First-principles data

HSE06 hybrid DFT run on cubic boron nitride, vanadium on the boron site, charge -1, spin 3/2, about C3v symmetry, nucleus: B with 4 N at 1.50 to 1.58 Å, 2.64 Å from the atom with the most spin, mean of 3 alike (remark: in a test radical the isotropic part was over 25% off the all-electron value) finished: principal ¹¹B hyperfine coupling constant of smallest magnitude = 2.59 MHz, middle ¹¹B hyperfine tensor eigenvalue (ordered by magnitude) = 3.27 MHz, ¹¹B hyperfine tensor eigenvalue of largest magnitude = 6.15 MHz, core spin-polarisation contribution to the ¹¹B Fermi contact term = -0.21 MHz